First-principles data

## MnGa (space group P2_13), under 15 GPa pressure
GGA-PBEsol results
lowest optical phonon at the zone centre (negative if imaginary): 103.5 cm⁻¹

## RbGaH4 (space group F-43m), +0.5% biaxial strain in the (111) plane
GGA-PBEsol results
lowest optical phonon at the zone centre (negative if imaginary): 78.82 cm⁻¹
mean electronic relative permittivity: 2.814
long-wavelength refractive index (mean over directions): 1.678
birefringence (extraordinary less ordinary index): 0.001